VN (P-6m2, #187), Pd$_{\mathrm{V}}$ center, rich limits from the elemental reference phases or the onset of spontaneous vacancy formation, neglecting secondary compound phases; RPBE on r2SCAN geometries (remark: not checked against measurements); solution energy of Pd under V-rich conditions, relative to bulk Pd 5.18 eV; solution energy of Pd under N-rich conditions, relative to bulk Pd 3.24 eV